Calculated properties

| Formula | Symmetry | Case | Method | Result |
|---|---|---|---|---|
| GaAlO3 | Cm | -1.6% biaxial strain in the (100) plane | DFT-PBEsol | maximum first-shell O–neighbour separation r<sub>max</sub> 2.057 Å; out-of-plane strain normal to (100) 1.902 % |
| MgHgZnTe3 | Imm2 | -1% uniaxial strain along [010] | PBEsol+U | hole effective mass m<sub>h</sub>* harmonically averaged over directions 0.173 m0 |